Computed values

At the vdW-DF level, NbTeSe (P-3m1) (remark: doubtful: it includes the strain energy of another functional's geometry) shows a formation energy of -0.52 eV/atom.
At the HSE level, Mg6SSeTe4 (P3m1) shows a volume of 30.4 Å³/atom.
According to GFN1-xTB (tight binding), 21R-SiC (R3m) has a calculated smallest direct gap of 2.939 eV. Experimentally, SiC (cubic, F-43m) has a smallest direct gap of 6.0 eV (300 K).
According to r²SCAN, ordered GeS0.2Se0.6Te0.2 (R3m, No. 160) (29% unlike-species pairs, R3m ordering) has a lattice constant a of 3.948 Å, a lattice constant c of 53.12 Å, a density of 5.279 g/cm³ and a mean distance to the nearest neighbour of 2.642 Å.
At the mTASK level, OSe3Te (P1, No. 1) (under uniaxial strain of +4.5% in the [010] direction) shows a hole mass (harmonic mean over directions) of 0.847 m_e.
At the PET-MAD-S 1.6 (machine-learned potential) level, Y2ScGaN4 (I-4m2) shows a lowest optical phonon at the zone centre (negative if imaginary) of -208.5 cm⁻¹.
At the r²SCAN level, L12 Ni3Sn (+1% biaxial strain parallel to (001), zero out-of-plane strain) shows a mean Fermi velocity of 1.483 10⁵ m/s, an energy relative to the unstrained cell of 2.891 meV/atom and a mean in-plane stress, positive in tension of 3.896 GPa.
At the HSE level, CdMgZr (P4/nmm, No. 129) shows a density of states within about 0.2 eV of the Fermi level of 0.487 states/eV per atom, a shear modulus (Hill average) of 33.13 GPa, a Young's modulus (Hill average) of 84.55 GPa, an elastic constant C11 of 101.2 GPa, an elastic constant C12 of 45.62 GPa and an elastic constant C13 of 50.99 GPa.
At the PBEsol+SOC level, SmZn5 (P6/mmm, No. 191) shows a magnetic moment of 0.96 μB/atom.
At the SevenNet-l3i5 (machine-learned potential) level, Cd4SnTe5 (R-3m) shows a volume of 29.6 Å³/atom.
At the MACE-MPA-0 (machine-learned potential) level, Nb4Ta3 (I4/mmm, No. 139) shows a shear modulus (Hill average) of 14.33 GPa, a Young's modulus (Hill average) of 41.81 GPa, an elastic constant C11 of 228.6 GPa, an elastic constant C12 of 142.1 GPa, an elastic constant C13 of 142.5 GPa and an elastic constant C33 of 233.2 GPa.
According to r²SCAN, AsBiTl2 (I-42d, No. 122) (at the lattice parameters of In2AsBi) has a density of states within about 0.2 eV of the Fermi level of 0.099 states/eV per atom.
According to SevenNet-0 (machine-learned potential), TaMo8 (I4/mmm) (+1% biaxial strain in the (100) plane) has a volume of 16.3 Å³/atom.
At the GGA-PBEsol level, chalcopyrite AgGaSe2 (I-42d) (+0.75% shear strain between [110] and [001]) (remark: doubtful: the gap is so narrow that the bands may be inverted) shows a hole mass (harmonic mean over directions) of 0.085 m_e.
According to rigid-ion Morse (force field), Ba6O8Sn (Fm-3m, No. 225) has a bulk modulus of 58 GPa.
At the r²SCAN level, C9H9ClO3 (P21, No. 4) (at 0.5 GPa) shows a calculated smallest direct gap of 3.357 eV.
At the GGA-PBEsol level, Ni3Sb4 (C2/m) (at 2.5 GPa) shows a density of states within about 0.2 eV of the Fermi level of 0.473 states/eV per atom.
At the r²SCAN level, NiPd2Si4 (C2/m, No. 12) shows a formation energy of -0.30 eV/atom.
According to PBEsol+DMFT, O6Pd3Zn (Cmmm, No. 65) (under uniaxial strain of -1.5% in the [010] direction) has a largest lasting moment of a d shell in the paramagnet of 0.024 μB and a largest instantaneous moment of a d shell of 0.879 μB.
At the rev-vdW-DF2 level, O4Ru (C2/c, No. 15) (-1% equibiaxial strain in (001)) shows an electron effective mass of 2.48 m_e.
At the GGA-PBEsol level, CoFe5Pt6 (Cmmm, No. 65) shows a magnetic moment of 1.57 μB/atom.
At the BLYP level, Cr3Mo3Si2 (R-3) shows a volume of 13.7 Å³/atom.
According to HSE, InSbS2 (R3m) (remark: doubtful: it includes the strain energy of another functional's geometry) has a formation energy of -0.22 eV/atom.
According to SevenNet-0 (machine-learned potential), Ga5Sb3As2 (C2) has a volume of 27.3 Å³/atom.